Task: estimate the LAK on r2SCAN geometries result for a Ga atom (neighbours O at 1.80, 1.85 and 1.96 Å; H at 1.56 Å; nearest metal Zn at 2.81 Å; 1.56 Å from the defect) at interstitial H (charge -1; as H on metal; nearest metals Ga at 1.6 Å, In at 2.5 Å, In at 2.5 Å, Zn at 2.6 Å and Ga at 2.6 Å) in reduced-density amorphous InGaZnO4 (ρ = 5.53 g cm⁻³) (remark: such values missed their lab check; a learned potential made the glass; usually not the lowest form at this charge).
Answer: ⁷¹Ga quadrupole coupling constant (C_Q) 25.0 MHz and EFG tensor asymmetry 0.49